Q: What does HSE06 give for Ca<sub>2</sub>CdO<sub>3</sub> (space group P-3m1, no. 164)?
A: The volume per atom is 14 Å³/atom.